* the reaction Ir(EtCp)(CO)2* → Ir(EtCp)(CO)* + CO* on Ir(111) precovered with 1.9 (EtCp) per nm², 1.61 nm² cell: r2SCAN+rVV10//rev-vdW-DF2 (remark: the same calculation in rev-vdW-DF2 missed its lab check on clean surfaces' barriers) transition-state level on the energy profile, with the gas-phase reactant as zero -3.19 eV
* reaction Ru(Me-amd)2(CO)2* → Ru(CH3NC(CH3)NCH2)(Me-amd)(CO)2* + H* on Ru(10-15) precovered with 5.9 CO per nm², 1.69 nm² cell, Me-amd: N,N'-dimethylacetamidinate: r2SCAN+rVV10//rev-vdW-DF2 (remark: the same calculation in rev-vdW-DF2 missed its lab check on clean surfaces' barriers; any barrier to entering the layer is left out) transition-state level on the energy profile, with the gas-phase reactant as zero -5.22 eV